Computed values

HSE06 run on 4H-carborundum, Ga–H defect pair (Ga_Si–H_i), ground-state configuration in each charge state (remark: it may have changed its form; not checked against measurements) finished: formation enthalpy change of the defect in charge state 0 with +2% equibiaxial strain in the (001) plane = -397 meV
HSE06 run on ordered Hf0.5Zr0.5O2 (Pc), W–Y defect pair (WHf–YZr), ordered alloy, lowest-energy configuration for each charge state (remark: the supercell may bias an open shell's anisotropy; it may have changed its form; not checked against measurements) finished: formation enthalpy change of the defect in charge state 0 with +2% equibiaxial strain in the (001) plane = -111 meV
HSE06 run on alpha-quartz silicon(IV) oxide, Sn–F defect pair (Sn_Si–F_i), ground-state configuration in each charge state (remark: the supercell may bias an open shell's anisotropy; it may have changed its form; not checked against measurements) finished: formation enthalpy change of the defect in charge state 0 with +2% equibiaxial strain in the (001) plane = -422 meV, change in defect formation energy at +1% strain under uniaxial stress along [100] for charge state 0, most favorable orientation = -182 meV